Calculations on the ionization equilibrium [CuF<sub>3</sub>(H<sub>2</sub>O)]⁻ ⇌ H⁺ + [CuF<sub>3</sub>(OH)]²⁻ in water with PBE0-D3(BJ)/SMD//B3LYP-D4 with no outer waters and a literature proton hydration energy (remark: the same calculation in ωB97M-V/SMD missed its lab check; the method's mean absolute error on like measurements is 4.1 log units) yield a pKa at 25 °C of 15.3.
With ωB97M-V/SMD//B3LYP-D4 with no outer waters and a literature proton hydration energy, we obtain for the aqueous equilibrium [NbO(OH)4(H2O)]⁻ ⇌ [NbO2(OH)3]²⁻ + H2O + H⁺ (remark: this method missed its lab check; the method's mean absolute error on like measurements is 4.1 log units) a pKa at 25 °C of 14.5 and a standard Gibbs energy of reaction at 25 °C of 82.8 kJ/mol.
Calculations on the aqueous equilibrium C2H5NO2 ⇌ C2H4NO2⁻ + H⁺ (ligand, in any protonation state: acetohydroxamate) with r²SCAN-D4/SMD//B3LYP-D4 with no outer waters and a literature proton hydration energy (remark: the same calculation in ωB97M-V/SMD missed its lab check; the method's mean absolute error on like measurements is 3.4 log units) yield a pKa at 25 °C of 14.7.
With LC-ωPBE-D3(BJ)/SMD//B3LYP-D4 with no outer waters and a literature proton hydration energy, we obtain for the aqueous equilibrium [Ni(HO2)(H2O)5]⁺ ⇌ [Ni(HO2)(OH)(H2O)4] + H⁺ (ligand, in any protonation state: peroxide) (remark: the same calculation in ωB97M-V/SMD missed its lab check; the method's mean absolute error on like measurements is 4.1 log units) a pKa at 25 °C of 13.2.
With r²SCAN-D4/SMD//B3LYP-D4 with no outer waters and a literature proton hydration energy, we obtain for the loss of H⁺ and H<sub>2</sub>O from the neutral complex [MoO<sub>2</sub>(OH)<sub>2</sub>(H<sub>2</sub>O)] to form [MoO<sub>3</sub>(OH)]⁻ in water (remark: the same calculation in ωB97M-V/SMD missed its lab check; the method's mean absolute error on like measurements is 4.0 log units) a pKa at 25 °C of -0.9.
Calculations on the aqueous equilibrium HP2O7³⁻ ⇌ P2O7⁴⁻ + H⁺ (ligand, in any protonation state: pyrophosphate) with LC-ωPBE-D3(BJ)/SMD//B3LYP-D4 with no outer waters and a literature proton hydration energy (remark: the same calculation in ωB97M-V/SMD missed its lab check; the method's mean absolute error on like measurements is 3.8 log units) yield a pKa at 25 °C of 16.3.
Calculations on the aqueous equilibrium [Ni(C3H4N2)(H2O)5]²⁺ ⇌ [Ni(C3H4N2)(OH)(H2O)4]⁺ + H⁺ (ligand, in any protonation state: imidazole) with ωB97M-V/SMD//B3LYP-D4 with no outer waters and a literature proton hydration energy (remark: this method missed its lab check; the method's mean absolute error on like measurements is 4.1 log units) yield a pKa at 25 °C of 12.0 and a standard Gibbs energy of reaction at 25 °C of 68.5 kJ/mol.
With ωB97M-V/SMD//B3LYP-D4 with 12 explicit outer waters plus a DLPNO-CCSD(T) correction found without them, we obtain for the solution-phase ionization [GeF<sub>3</sub>(OH)<sub>2</sub>]⁻ + H<sub>2</sub>O ⇄ [GeF<sub>3</sub>(OH)<sub>3</sub>]²⁻ + H⁺ (solvent: water) (remark: the same calculation in ωB97M-V/SMD missed its lab check; the method's mean absolute error on like measurements is 1.9 log units) a pKa at 25 °C of 9.2.
With ωB97M-V/SMD//B3LYP-D4 with no outer waters and a literature proton hydration energy, we obtain for the aqueous equilibrium [ZnCl(H2O)5]⁺ ⇌ [ZnCl(OH)(H2O)2] + 2 H2O + H⁺ (remark: this method missed its lab check; the method's mean absolute error on like measurements is 4.1 log units) a pKa at 25 °C of 5.1 and a standard Gibbs energy of reaction at 25 °C of 28.9 kJ/mol.
Calculations on the aqueous equilibrium [Ru(HO2)(OH)3(H2O)2] ⇌ [Ru(HO2)(OH)4(H2O)]⁻ + H⁺ (ligand, in any protonation state: peroxide) with ωB97M-V/SMD//B3LYP-D4 with no outer waters and a literature proton hydration energy (remark: this method missed its lab check; the method's mean absolute error on like measurements is 4.1 log units) yield a pKa at 25 °C of 5.5 and a standard Gibbs energy of reaction at 25 °C of 31.2 kJ/mol.
Calculations on the formation of [Hg(NH<sub>3</sub>)(OH)(H<sub>2</sub>O)<sub>2</sub>]⁺(aq) from [Hg(NH<sub>3</sub>)(H<sub>2</sub>O)<sub>5</sub>]²⁺(aq) with release of H⁺ and 2 H<sub>2</sub>O into solution with ωB97M-V/SMD//B3LYP-D4 with 12 explicit outer waters (remark: this method missed its lab check; the method's mean absolute error on like measurements is 1.6 log units) yield a pKa at 25 °C of 3.0 and a standard Gibbs energy of reaction at 25 °C of 16.9 kJ/mol.
With PBE0-D3(BJ)/SMD//B3LYP-D4 with 12 explicit outer waters, we obtain for the aqueous conversion of Si(C<sub>2</sub>H<sub>3</sub>O<sub>2</sub>)(OH)<sub>3</sub> and H<sub>2</sub>O into the Si(C<sub>2</sub>H<sub>3</sub>O<sub>2</sub>)(OH)<sub>4</sub>⁻ anion and H⁺ (ligand, in any protonation state: acetate) (remark: the same calculation in ωB97M-V/SMD missed its lab check; the method's mean absolute error on like measurements is 2.2 log units) a pKa at 25 °C of 8.4.